* selenium(IV) oxide [No. 87]: r2SCAN+rVV10 rigidity modulus 8 GPa, E-modulus 19 GPa
* Mo3MgSe4 [No. 1]: r2SCAN rigidity modulus 37 GPa, E-modulus 94 GPa
* ScZr3C4 [R-3m]: r2SCAN rigidity modulus 143 GPa, E-modulus 348 GPa
* PdBa2H4 [No. 62]: r2SCAN+rVV10 rigidity modulus 25 GPa, E-modulus 62 GPa
* gallium orthoarsenate [No. 82]: r2SCAN rigidity modulus 16 GPa, E-modulus 39 GPa
* In3Pt2RuLa3 [No. 62]: r2SCAN rigidity modulus 24 GPa, E-modulus 66 GPa
* Pt5TiSi [No. 63]: r2SCAN rigidity modulus 52 GPa, E-modulus 146 GPa
* TaGeSi [No. 178]: r2SCAN rigidity modulus 135 GPa, E-modulus 324 GPa
* Ca2PtO2H2S2 [No. 12]: r2SCAN rigidity modulus 22 GPa, E-modulus 57 GPa
* NdCuZn [Pnma]: r2SCAN rigidity modulus 17 GPa, E-modulus 47 GPa
* InLaSeS2 [No. 62]: r2SCAN+rVV10 rigidity modulus 19 GPa, E-modulus 53 GPa
* Sc2BaSe4 [No. 63]: r2SCAN+rVV10 rigidity modulus 34 GPa, E-modulus 85 GPa
* SnGeClF3 [No. 198]: r2SCAN+rVV10 rigidity modulus 10 GPa, E-modulus 26 GPa
* V2Mn23O50 [No. 12]: r2SCAN+U+rVV10 rigidity modulus 47 GPa, E-modulus 117 GPa
* Lu2Hf2N [P-3m1]: r2SCAN rigidity modulus 61 GPa, E-modulus 150 GPa
* SnTi2O6 [No. 162]: PBEsol rigidity modulus 111 GPa, E-modulus 284 GPa